Simulation summary

formula	symmetry	method	remark	magnetization M [μB per atom]
RbFeN2	Fd-3m	r²SCAN	-	0.00
Cu4AsTe3	No. 42	GGA-PBEsol	-	0.00
Ca2BeP2	No. 62	r²SCAN+rVV10	-	0.00
CsSbF6	No. 194	HSE06	-	0.00
CaIrGe3	No. 107	r²SCAN	-	0.00
KY2Ti2O5S2	No. 123	r²SCAN	the magnetic order is undecided	0.08
MgIn2Se4	No. 11	r²SCAN+rVV10	-	0.00
InSiTe3	No. 148	HSE06	-	0.00
RbEuGdS3	P3m1	GGA-PBE	-	0.00
Cs3As	No. 204	r²SCAN+rVV10	-	0.00
RePS	No. 31	r²SCAN	-	0.00
CoTiF6	No. 148	r²SCAN	-	0.00
Rb2PbCl6	No. 225	r²SCAN	-	0.00
VP2O7	P21/m	GGA-PBE	-	0.00
Cs2PtHg	P-3m1	r²SCAN+rVV10	-	0.00
rock-salt ZnTe	Fm-3m	GGA-PBE	-	0.00
TiNiAs	No. 186	r²SCAN	-	0.00
CsLuHfO4	No. 2	r²SCAN	-	0.00
CsRbTc2Cl6	No. 225	HSE06	-	0.00
Dy2MgRh	No. 225	r²SCAN	4f moments left out	0.00
LaPt2B	No. 180	r²SCAN	-	0.00
Na3BiCdO5	No. 2	r²SCAN	-	0.00
BaFeS2	No. 15	r²SCAN+rVV10	-	0.00
Lu3Co2In4	No. 174	r²SCAN	-	0.00